Calculated properties

We ran r2SCAN+rVV10 shifted to the HSE06 gap on C5H13Cl3N2Zn (#4) and found that its absorption threshold for vertical transitions at α = 1 μm⁻¹ is 6.80 eV, its calculated absorption threshold measured from the band-gap energy is 0.10 eV, its absorption threshold for vertical transitions at α = 10 μm⁻¹ is 7.06 eV, its α at 589 nm (direct transitions only) is 0.00 per μm and its limiting efficiency of a 0.5-micrometre-thick solar cell based on the direct absorption spectrum is 0.0 %.
When Ca3AuAl3Sn2 (#189) is calculated with DFT-r2SCAN, the number of electrons in occupied 5p states per Sn atom is 3.6 and the Sn 5p-band center vs. EF (occupied states) is -2.35 eV.